First-principles data

1. HfO$_{2}$, primary knock-on hafnium atom, monoclinic P2_1/c baddeleyite structure with a < b < c and β = 99°, CN = 7 (O), 192-atom cell, 0 K, knock-on about 3° from the direction straight away from one bonded neighbour, 16° off aiming at a bonded neighbour, 68° to [001], line of flight 0.6 Å from the O atom 2.1 Å in front, one MD trajectory after a 61.6 eV recoil: r2SCAN molecular dynamics distance of the struck atom from its site (at 8.2 fs) 0.66 Å, distance of the struck atom from its site (at 12.42 fs) 0.97 Å, distance of the struck atom from its site (at 18.38 fs) 1.36 Å, distance of the struck atom from its site (at 27.21 fs) 1.85 Å, distance of the struck atom from its site (at 42.11 fs) 2.50 Å, distance of the struck atom from its site (at 61.87 fs) 3.11 Å
2. α-cristobalite SiO$_{2}$(101) with an F coverage of 4.9 nm⁻², ligand transfer F* + B(OCH3)3 → OCH3* + BF(OCH3)2, which hands OCH3 to a top Si atom (originally bonded to 3 O and 1 F), 1.63 nm^2 surface supercell: HSE06-D3(BJ)//r2SCAN+rVV10 (remark: not checked against measurements) adsorption energy before reaction (negative if bound) -0.38 eV, reaction energy (from the separated reactants to the separated products) 0.06 eV, reaction energy (from the separated reactants to the adsorbed products, before desorption) -0.31 eV, desorption energy of the gaseous product 0.38 eV
3. reaction Ru(acac)3(g) + 23/2 O3(g) → Ru(s) + 15 CO2(g) + 21/2 H2O(g), acac: acetylacetonate: optB88-vdW//rev-vdW-DF2 (remark: this method missed its lab check, putting depositions too far uphill) electronic reaction energy -86.30 eV, reaction free energy with each gas at 1 bar (200 °C) -94.69 eV, reaction free energy with each gas at 1 bar (300 °C) -96.50 eV, reaction free energy with each gas at 1 bar (400 °C) -98.27 eV
4. sapphire (Al$_{2}$O$_{3}$), complex formed by a hafnium dopant on an aluminum site and a hydrogen interstitial defect ($\mathrm{Hf_{Al}}$–$\mathrm{H_{i}}$), net spin moment: 0 μB for charge +2, 1 μB for charge +1, metastable defect configuration for charge +2: HISS (remark: one charge is never the lowest (negative U); the pair isn't bound at some charges; one vibration describes it poorly; such values missed their lab check) Huang Rhys factor (charge +2, from the geometry of charge +1) 38, effective phonon energy (charge +2, along the +2/+1 configuration coordinate) 139 meV, Huang Rhys factor (charge +1, from the geometry of charge +2) 34, effective phonon energy (charge +1, along the +2/+1 configuration coordinate) 59 meV, emission width at 0 K (electron capture at charge +2) 0.58 eV
5. fluorinated ($\bar{1}$11) surface of monoclinic ZrO$_{2}$ with 18.0 F atoms per nm², top Zr atom (originally bonded to 6 F; already out on the surface, 6.4 Å from its lattice site) carrying 1 CH3CN, rebuilt surface, 1.33 nm² simulation cell: r2SCAN+rVV10 (remark: includes a rearrangement of the surface; the surface has many rebuilt forms, and lower ones may exist; the surface is metastable, as it has a lower form) Bader charge of the Zr atom 2.83 e, total Bader charge of the ligands 0.11 e, outward displacement of the Zr atom -0.35 Å, length of the Zr atom's shortest bond to the surface 2.16 Å, number of the Zr atom's remaining bonds to the surface 4
6. 3C-SiC (space group F-43m), C on Si's site next to a vacancy of Si, 3C polytype, charge -1, spin 3/2, about Cs symmetry, nucleus: Si with 4 C at 1.83 to 1.94 Å, 3.51 Å from the atom with the most spin, mean of 2 alike: DD-PBE0 on HSE06 geometries (remark: the isotropic part lacks core polarization) isotropic ²⁹Si hyperfine coupling a 7.63 MHz, axial ²⁹Si hyperfine coupling b (A∥ = a + 2b) -0.23 MHz
7. the reaction N2H4* → 2 NH2* on Rh(111) precovered with 1.9 (Cp) per nm², 1.57 nm² cell: rev-vdW-DF2 (remark: this method missed its lab check on clean surfaces' barriers; the clean surface's cell may differ in width) energy of the transition state less that on the clean surface, both relative to the gas 0.38 eV